DFT results

Compound, System, Functional, Remark, Mean static electronic polarizability [Å³]
gaseous AlCl(OEt), name: chloro(ethoxo)aluminium, ωB97M-V without VV10//ωB97X-D3(BJ), not checked against measurements, 11.2
gaseous SiO2, name: silicon dioxide, ωB97M-V without VV10//ωB97X-D3(BJ), not checked against measurements, 4.33
gaseous InF3(C2H4), name: (ethylene)trifluoroindium, ωB97M-V without VV10//ωB97X-D3(BJ), not checked against measurements, 8.39
gaseous ScCl2(OiPr), name: dichloro(isopropoxo)scandium, ωB97M-V without VV10//ωB97X-D3(BJ), not checked against measurements, 15.6
gaseous InMe(NMe2)2, name: bis(dimethylamido)(methyl)indium, ωB97M-V without VV10//ωB97X-D3(BJ), not checked against measurements, 18.2
gaseous AlCl(OH)2, name: chlorodihydroxoaluminium, ωB97M-V without VV10//ωB97X-D3(BJ), not checked against measurements, 6.61
gaseous NiCl2(NCMe), name: (acetonitrile)dichloronickel, ωB97M-V without VV10//ωB97X-D3(BJ), not checked against measurements, 12.9
gaseous MoCl(CO), name: carbonylchloromolybdenum, ωB97M-V without VV10//ωB97X-D3(BJ), not checked against measurements, 11.8
gaseous Ni(CO)2(NH3), name: amminedicarbonylnickel, ωB97M-V without VV10//ωB97X-D3(BJ), not checked against measurements, 10.6
gaseous ZrCl4(CO), name: carbonyltetrachlorozirconium, ωB97M-V without VV10//ωB97X-D3(BJ), not checked against measurements, 16.4
gaseous HOI, name: hypoiodous acid, ωB97M-V without VV10//ωB97X-D3(BJ), not checked against measurements, 5.94
gaseous Hf(OiPr), name: isopropoxohafnium, ωB97M-V without VV10//ωB97X-D3(BJ), not checked against measurements, 19.8
gaseous Hf(NCO), name: (isocyanato)hafnium, ωB97M-V without VV10//ωB97X-D3(BJ), not checked against measurements, 16.1
gaseous Zr(NEt2)2, name: bis(diethylamido)zirconium, ωB97M-V without VV10//ωB97X-D3(BJ), not checked against measurements; a ground state's spin is unsure; spin-contaminated, 30.0
gaseous Si(NH2)(NMe2)2, name: amidobis(dimethylamido)silicon, ωB97M-V without VV10//ωB97X-D3(BJ), not checked against measurements, 16.9
gaseous SrF2, name: strontium difluoride, ωB97M-V without VV10//ωB97X-D3(BJ), not checked against measurements, 3.80
gaseous SiCl4(PMe3), name: tetrachloro(trimethylphosphine)silicon, ωB97M-V without VV10//ωB97X-D3(BJ), not checked against measurements, 21.2
gaseous SnF4(AsH3), name: (arsine)tetrafluorotin, ωB97M-V without VV10//ωB97X-D3(BJ), not checked against measurements, 10.1
gaseous SnH3(OH), name: trihydrido(hydroxo)tin, ωB97M-V without VV10//ωB97X-D3(BJ), not checked against measurements, 6.72
gaseous ZnCpEt, name: (cyclopentadienyl)(ethyl)zinc, ωB97M-V without VV10//ωB97X-D3(BJ), not checked against measurements, 15.5
gaseous InI2, name: indium diiodide, ωB97M-V without VV10//ωB97X-D3(BJ), not checked against measurements, 17.9
gaseous Zn(NCO), name: (isocyanato)zinc, ωB97M-V without VV10//ωB97X-D3(BJ), not checked against measurements, 7.92
gaseous Sn(OMe)3, name: trimethoxotin, ωB97M-V without VV10//ωB97X-D3(BJ), not checked against measurements, 14.4
gaseous RuBr(CO)2, name: bromodicarbonylruthenium, ωB97M-V without VV10//ωB97X-D3(BJ), not checked against measurements, 13.4
gaseous Rh(hfac)(cod), "name: (1,5-cyclooctadiene)(hexafluoroacetylacetonato)rhodium", ωB97M-V without VV10//ωB97X-D3(BJ), not checked against measurements, 29.1
gaseous Si(NH2)(NMe2)3, name: aminotris(dimethylamino)silane, ωB97M-V without VV10//ωB97X-D3(BJ), not checked against measurements, 20.0
gaseous WO2(NH2)2, name: diamidodioxotungsten, ωB97M-V without VV10//ωB97X-D3(BJ), not checked against measurements, 9.36
gaseous W(C6H6), name: (benzene)tungsten, ωB97M-V without VV10//ωB97X-D3(BJ), not checked against measurements; a ground state's spin is unsure, 21.4
gaseous SiH2(NEt2), name: (diethylamido)dihydridosilicon, ωB97M-V without VV10//ωB97X-D3(BJ), not checked against measurements, 14.2
gaseous Ru(CO)(PMe3), name: carbonyl(trimethylphosphine)ruthenium, ωB97M-V without VV10//ωB97X-D3(BJ), not checked against measurements; a ground state's spin is unsure, 19.3
gaseous SiI4, name: silicon tetraiodide, ωB97M-V without VV10//ωB97X-D3(BJ), not checked against measurements, 24.4
gaseous TaCl5(PMe3), name: pentachloro(trimethylphosphine)tantalum, ωB97M-V without VV10//ωB97X-D3(BJ), not checked against measurements, 26.8